First-principles data

Compound & Space group & System & Method & Result \\
\hline
rhombohedral Zr4MoC5 & R-3m & neutral C vacancy (site 3 of 3), periodic cell with 30 atoms & r2SCAN & N(E) within ~0.4 eV of EF 0.221 states/eV per atom \\
tetragonal Mn2CoNiAl2Si2 & P-4m2 & - & PBEsol & N(E) within ~0.4 eV of EF 0.473 states/eV per atom \\
tetragonal HfNi2Si2 & I4/mmm & substitutional Ga on the Si site, 25% Ga-doped, under -1.6% (001) epitaxial strain & PBE & N(E) within ~0.4 eV of EF 0.624 states/eV per atom \\
monoclinic Pd2Ni2GeSi3 & Pm & - & PBEsol & N(E) within ~0.4 eV of EF 0.316 states/eV per atom \\
hexagonal HfZr & P-6m2 & neutral Zr vacancy, periodic cell with 36 atoms & r2SCAN & N(E) within ~0.4 eV of EF 0.876 states/eV per atom \\
monoclinic Sn2Si3 & Cm & neutral Si vacancy (site 1 of 6), periodic cell with 30 atoms & PBE & N(E) within ~0.4 eV of EF 0.216 states/eV per atom \\
tetragonal TiWAl6 & P4/mmm & - & SCAN & N(E) within ~0.4 eV of EF 0.301 states/eV per atom \\
hexagonal close-packed Ni & - & substitutional Pt impurity, 6.25% Pt substitution & vdW-DF-C09 & N(E) within ~0.4 eV of EF 1.655 states/eV per atom; degree of spin polarisation around EF -64.63 %; total magnetic moment per cell 9.557 Bohr magnetons; largest atomic spin magnetic moment 0.646 Bohr magnetons \\